DFT results

Calculations on a 3-layer stack of MoSe2 in AbA BcB CaC stacking (sites lettered from the bottom, anions in capitals) with HSE06 on r2SCAN+rVV10 geometries (remark: not checked against measurements) yield a valence band maximum relative to the vacuum above (at Γ) of -5.523 eV, a share of the valence band maximum on layer 1 from the bottom of 16 %, a share of the valence band maximum on layer 2 from the bottom of 58 %, a share of the valence band maximum on layer 3 from the bottom of 26 %, a conduction band minimum relative to the vacuum above (at K) of -3.902 eV and a share of the conduction band minimum on layer 1 from the bottom of 100 %.
With DFT-LDA, we obtain for a bilayer of MoSSe (S-Mo-Se from the bottom) on MoSe2 in AbA BcB stacking (sites lettered from the bottom, anions in capitals, strained to a common lattice) (remark: not checked against measurements) a valence band maximum relative to the vacuum above of -4.754 eV and a conduction band minimum relative to the vacuum above of -3.925 eV.
Calculations on a 3-layer stack of InSe in AbbA CaaC AccA stacking (stacking notation starts at the bottom, capitals mark anions) with r2SCAN+rVV10 (remark: not checked against measurements) yield a valence band maximum relative to the vacuum above (at 0.13 of the way from Γ to M) of -5.808 eV, a share of the valence band maximum on layer 1 from the bottom of 27 %, a share of the valence band maximum on layer 2 from the bottom of 48 %, a share of the valence band maximum on layer 3 from the bottom of 25 %, a conduction band minimum relative to the vacuum above (at Γ) of -4.498 eV and a share of the conduction band minimum on layer 1 from the bottom of 32 %.
With DFT (PBEsol), we obtain for the SnS monolayer (SnS structure type) (biaxial strain ε = -4%, relaxation started from a polar configuration) (remark: not checked against measurements; it has no polar well) a valence band maximum relative to the vacuum above of -4.416 eV and a conduction band minimum relative to the vacuum above of -3.269 eV.
Calculations on a stack of α-In2Se3 (fourfold side down), α-In2Se3 (fourfold side down) and α-In2Se3 (fourfold side up) (bottom to top) in AbBcA CbBaC AcBbA stacking (sites lettered from the bottom, anions in capitals) with r2SCAN+rVV10 (remark: not checked against measurements; rough, as the gap is nearly or fully closed) yield a valence band maximum relative to the vacuum above (at 0.30 of the way from Γ to M) of -5.274 eV, a share of the valence band maximum on layer 1 from the bottom of 0.00 %, a share of the valence band maximum on layer 2 from the bottom of 65 %, a share of the valence band maximum on layer 3 from the bottom of 35 %, a conduction band minimum relative to the vacuum above (at Γ) of -5.213 eV and a share of the conduction band minimum on layer 1 from the bottom of 91 %.
With rev-vdW-DF2, we obtain for the AbbA BaC structure of the antiparallel (AP) bilayer with HfS₂ above GaS (sites labeled bottom to top, uppercase for anions and lowercase for cations, strained to the same lattice parameter) (remark: not checked against measurements) a valence band maximum relative to the vacuum above of -6.325 eV and a conduction band minimum relative to the vacuum above of -5.357 eV.
Calculations on an antiparallel bilayer of SnS2 in AbC AcB stacking (at -4% biaxial strain, sites lettered from the bottom, anions in capitals) with r2SCAN+rVV10 (remark: not checked against measurements) yield a valence band maximum relative to the vacuum above (at 0.23 of the way from Γ to M) of -6.704 eV, a share of the valence band maximum on layer 1 from the bottom of 50 %, a share of the valence band maximum on layer 2 from the bottom of 50 %, a conduction band minimum relative to the vacuum above (at M) of -5.018 eV, a share of the conduction band minimum on layer 1 from the bottom of 42 % and a share of the conduction band minimum on layer 2 from the bottom of 58 %.
With r2SCAN+rVV10, we obtain for a bilayer of GaSe-type In2SSe (S-In-In-Se from the bottom) on InSe in AbbA CaaC stacking (sites labeled bottom to top, uppercase for anions and lowercase for cations, strained to the same lattice parameter) (remark: not checked against measurements) a valence band maximum relative to the vacuum above (at 0.15 of the way from Γ to K) of -5.956 eV, a share of the valence band maximum on layer 1 from the bottom of 55 %, a share of the valence band maximum on layer 2 from the bottom of 45 %, a conduction band minimum relative to the vacuum above (at Γ) of -4.395 eV, a share of the conduction band minimum on layer 1 from the bottom of 25 % and a share of the conduction band minimum on layer 2 from the bottom of 75 %.
With r2SCAN+rVV10, we obtain for an SnS-type monolayer of GeSe (at +2% strain along the zigzag axis with the other axis held, relaxed from a polar start) (remark: not checked against measurements) a valence band maximum relative to the vacuum above (at 0.78 of the way from Γ to X) of -5.079 eV and a conduction band minimum relative to the vacuum above (at 0.76 of the way from Γ to Y) of -3.324 eV.
Calculations on an α-In2Se3-type monolayer of In2S3 (at +2% biaxial strain, relaxed from a polar start, fourfold metal below and sixfold above) with DFT (PBEsol) (remark: not checked against measurements) yield a valence band maximum relative to the vacuum above of -7.097 eV and a conduction band minimum relative to the vacuum above of -6.008 eV.
With optB86b-vdW, we obtain for monolayer WSe2 on a polar monolayer of α-In2Se3-type In2S3 (2×2 on √3×√3 cells, rotated by 30°, the polar layer strained to fit, the polar layer's dipole towards WSe2, which lies on its fourfold side) (remark: not checked against measurements) a valence band maximum relative to the vacuum above of -5.273 eV and a conduction band minimum relative to the vacuum above of -4.236 eV.
Calculations on a parallel bilayer of HfSe2 in AbC AbC stacking (sites lettered from the bottom, anions in capitals) with rev-vdW-DF2 (remark: not checked against measurements) yield a valence band maximum relative to the vacuum above of -5.638 eV and a conduction band minimum relative to the vacuum above of -5.220 eV.
Calculations on 1L-MoSe₂ on polar 1L-Ga₂Se₃ (α-In₂Se₃ type) (cells: 2×2 on √3×√3, twist: 30°, polar layer: strained to match, dipole away from MoSe₂, sixfold side at the interface) with r2SCAN+rVV10 (remark: not checked against measurements) yield a valence band maximum relative to the vacuum above (at K in the supercell's folded zone) of -5.585 eV, a share of the valence band maximum on layer 1 from the bottom of 0.00 %, a share of the valence band maximum on layer 2 from the bottom of 100 %, a conduction band minimum relative to the vacuum above (at Γ in the supercell's folded zone) of -4.959 eV, a share of the conduction band minimum on layer 1 from the bottom of 94 % and a share of the conduction band minimum on layer 2 from the bottom of 6 %.
With r2SCAN+rVV10, we obtain for a 4-layer MoS₂ slab with the stacking sequence AbA BcB CbC BcB (stacking notation starts at the bottom, capitals mark anions) (remark: not checked against measurements) a valence band maximum relative to the vacuum above (at Γ) of -5.558 eV, a share of the valence band maximum on layer 1 from the bottom of 10 %, a share of the valence band maximum on layer 2 from the bottom of 40 %, a share of the valence band maximum on layer 3 from the bottom of 40 %, a share of the valence band maximum on layer 4 from the bottom of 10 % and a conduction band minimum relative to the vacuum above (at K) of -4.439 eV.
With rev-vdW-DF2, we obtain for 4-layer WSe₂ with AbA CaC AcA CbC stacking (stacking notation starts at the bottom, capitals mark anions) (remark: not checked against measurements) a valence band maximum relative to the vacuum above of -5.148 eV and a conduction band minimum relative to the vacuum above of -4.064 eV.
Calculations on 1L-WS₂ on 2L-MoS₂ (AbA BaB AcA from the bottom) (sites labeled bottom to top, uppercase for anions and lowercase for cations, strained to the same lattice parameter) with rev-vdW-DF2 (remark: not checked against measurements) yield a valence band maximum relative to the vacuum above of -5.576 eV and a conduction band minimum relative to the vacuum above of -4.524 eV.
Calculations on a 5-layer stack of WS2 in AbA CaC AcA BaB AbA stacking (stacking notation starts at the bottom, capitals mark anions) with HSE06 on r2SCAN+rVV10 geometries (remark: not checked against measurements) yield a valence band maximum relative to the vacuum above (at Γ) of -5.489 eV, a share of the valence band maximum on layer 1 from the bottom of 10 %, a share of the valence band maximum on layer 2 from the bottom of 33 %, a share of the valence band maximum on layer 3 from the bottom of 37 %, a share of the valence band maximum on layer 4 from the bottom of 18 % and a share of the valence band maximum on layer 5 from the bottom of 3 %.
With r2SCAN+rVV10, we obtain for ML PtS₂ atop polar ML CuInP₂S₆ (√3×√3/1×1 supercell, twist angle 30°, polar layer strained to match, its polarization pointing toward PtS₂, which is on its Cu side) (remark: not checked against measurements) a valence band maximum relative to the vacuum above (at Γ in the supercell's folded zone) of -6.189 eV, a share of the valence band maximum on layer 1 from the bottom of 99 %, a share of the valence band maximum on layer 2 from the bottom of 1 %, a conduction band minimum relative to the vacuum above (at 0.67 of the way from Γ to K in the supercell's folded zone) of -4.623 eV, a share of the conduction band minimum on layer 1 from the bottom of 4 % and a share of the conduction band minimum on layer 2 from the bottom of 96 %.
With optB86b-vdW, we obtain for an antiparallel bilayer of SnSe2 on HfSe2 in AbC AcB stacking (sites lettered from the bottom, anions in capitals, strained to a common lattice) (remark: not checked against measurements) a valence band maximum relative to the vacuum above of -5.730 eV and a conduction band minimum relative to the vacuum above of -5.339 eV.
With r2SCAN+rVV10, we obtain for an antiparallel bilayer of MgCl2 on H-MoTe2 in AbA BaC stacking (sites lettered from the bottom, anions in capitals, strained to a common lattice) (remark: not checked against measurements) a valence band maximum relative to the vacuum above (at K) of -4.958 eV, a share of the valence band maximum on layer 1 from the bottom of 100 %, a share of the valence band maximum on layer 2 from the bottom of 0.00 %, a conduction band minimum relative to the vacuum above (at K) of -3.831 eV, a share of the conduction band minimum on layer 1 from the bottom of 100 % and a share of the conduction band minimum on layer 2 from the bottom of 0.00 %.
With rev-vdW-DF2 with spin-orbit coupling, we obtain for 1L-ZrSe₂ on polar 1L-Ga₂Se₃ (α-In₂Se₃ type) (cells: 1×1 on 1×1, polar layer: strained to match, dipole toward ZrSe₂, fourfold side at the interface) (remark: not checked against measurements; rough, as the gap is nearly or fully closed) a valence band maximum relative to the vacuum above (at 0.28 of the way from Γ to M) of -5.363 eV, a share of the valence band maximum on layer 1 from the bottom of 100 %, a share of the valence band maximum on layer 2 from the bottom of 0.00 %, a conduction band minimum relative to the vacuum above (at M) of -5.368 eV, a share of the conduction band minimum on layer 1 from the bottom of 2 % and a share of the conduction band minimum on layer 2 from the bottom of 98 %.
Calculations on a 4-layer stack of WSi2N4 in AbBcBbA BcCaCcB AbBcBbA BcCaCcB stacking (stacking notation starts at the bottom, capitals mark anions) with optB86b-vdW (remark: not checked against measurements) yield a valence band maximum relative to the vacuum above of -5.140 eV and a conduction band minimum relative to the vacuum above of -3.233 eV.
With r2SCAN+rVV10, we obtain for a bilayer of α-In2Se3-type Ga2Se3 (fourfold side up) on α-In2Se3-type Ga2Se3 (fourfold side down) in AbBcA BaCcB stacking (sites lettered from the bottom, anions in capitals) (remark: not checked against measurements) a valence band maximum relative to the vacuum above (at 0.32 of the way from Γ to M) of -5.038 eV, a share of the valence band maximum on layer 1 from the bottom of 70 %, a share of the valence band maximum on layer 2 from the bottom of 30 %, a conduction band minimum relative to the vacuum above (at Γ) of -3.729 eV, a share of the conduction band minimum on layer 1 from the bottom of 45 % and a share of the conduction band minimum on layer 2 from the bottom of 55 %.
With DFT-LDA, we obtain for a bilayer of WSSe (Se-W-S from the bottom) on MoSSe (S-Mo-Se from the bottom) in AbA BcB stacking (sites labeled bottom to top, uppercase for anions and lowercase for cations, strained to the same lattice parameter) (remark: not checked against measurements) a valence band maximum relative to the vacuum above of -5.959 eV and a conduction band minimum relative to the vacuum above of -4.657 eV.
With HSE06 on r2SCAN+rVV10 geometries, we obtain for a 4-layer stack of BN in Ab Ca Ab Ba stacking (stacking notation starts at the bottom, capitals mark anions) (remark: not checked against measurements) a valence band maximum relative to the vacuum above (at 0.95 of the way from Γ to K) of -6.550 eV, a share of the valence band maximum on layer 1 from the bottom of 15 %, a share of the valence band maximum on layer 2 from the bottom of 74 %, a share of the valence band maximum on layer 3 from the bottom of 9 %, a share of the valence band maximum on layer 4 from the bottom of 2 % and a conduction band minimum relative to the vacuum above (at M) of -0.961 eV.
Calculations on monolayer WS2 on a polar monolayer of CuGaP2Se6 (2×2 on 1×1 cells, the polar layer strained to fit, the polar layer's dipole away from WS2, which lies on its side without the Cu) with r2SCAN+rVV10 (remark: not checked against measurements) yield a valence band maximum relative to the vacuum above (at 0.07 of the way from Γ to M in the supercell's folded zone) of -5.919 eV, a share of the valence band maximum on layer 1 from the bottom of 7 %, a share of the valence band maximum on layer 2 from the bottom of 93 %, a conduction band minimum relative to the vacuum above (at Γ in the supercell's folded zone) of -4.758 eV, a share of the conduction band minimum on layer 1 from the bottom of 97 % and a share of the conduction band minimum on layer 2 from the bottom of 3 %.
With DFT-LDA, we obtain for an antiparallel bilayer of H-WTe2 on H-MoTe2 in AbA CbC stacking (sites labeled bottom to top, uppercase for anions and lowercase for cations, strained to the same lattice parameter) (remark: not checked against measurements) a valence band maximum relative to the vacuum above of -4.967 eV and a conduction band minimum relative to the vacuum above of -3.939 eV.
With HSE06 on r2SCAN+rVV10 geometries, we obtain for monolayer MoSe₂ sandwiched between two WSe₂ monolayers in AbA BcB CaC registry (lettered from the bottom) (sites labeled bottom to top, uppercase for anions and lowercase for cations, strained to the same lattice parameter) (remark: not checked against measurements) a valence band maximum relative to the vacuum above (at Γ) of -5.434 eV, a share of the valence band maximum on layer 1 from the bottom of 17 %, a share of the valence band maximum on layer 2 from the bottom of 49 %, a share of the valence band maximum on layer 3 from the bottom of 34 %, a conduction band minimum relative to the vacuum above (at K) of -3.837 eV and a share of the conduction band minimum on layer 1 from the bottom of 0.00 %.
With rev-vdW-DF2 with spin-orbit coupling, we obtain for monolayer GaS on a polar monolayer of α-In2Se3 (2×2 on √3×√3 cells, rotated by 30°, the polar layer strained to fit, the polar layer's dipole towards GaS, which lies on its fourfold side) (remark: not checked against measurements) a valence band maximum relative to the vacuum above (at 0.53 of the way from Γ to K in the supercell's folded zone) of -5.417 eV, a share of the valence band maximum on layer 1 from the bottom of 100 %, a share of the valence band maximum on layer 2 from the bottom of 0.00 %, a conduction band minimum relative to the vacuum above (at Γ in the supercell's folded zone) of -4.748 eV, a share of the conduction band minimum on layer 1 from the bottom of 87 % and a share of the conduction band minimum on layer 2 from the bottom of 13 %.
Calculations on an antiparallel bilayer of PtS2 on GaS in AbbA CbA stacking (sites lettered from the bottom, anions in capitals, strained to a common lattice) with HSE06 on r2SCAN+rVV10 geometries (remark: not checked against measurements) yield a valence band maximum relative to the vacuum above (at 0.23 of the way from Γ to K) of -6.600 eV, a share of the valence band maximum on layer 1 from the bottom of 54 %, a share of the valence band maximum on layer 2 from the bottom of 46 %, a conduction band minimum relative to the vacuum above (at 0.46 of the way from Γ to M) of -4.379 eV, a share of the conduction band minimum on layer 1 from the bottom of 2 % and a share of the conduction band minimum on layer 2 from the bottom of 98 %.
Calculations on an NbOI2-type monolayer of NbOI2 (at +2% strain along the metal-oxygen chain axis with the other axis held, relaxed from a polar start) with DFT (PBEsol) (remark: not checked against measurements) yield a valence band maximum relative to the vacuum above of -5.242 eV and a conduction band minimum relative to the vacuum above of -4.357 eV.
With rev-vdW-DF2, we obtain for an antiparallel bilayer of SnSe2 in AbC AcB stacking (at -4% biaxial strain, sites lettered from the bottom, anions in capitals) (remark: not checked against measurements) a valence band maximum relative to the vacuum above of -5.660 eV and a conduction band minimum relative to the vacuum above of -5.347 eV.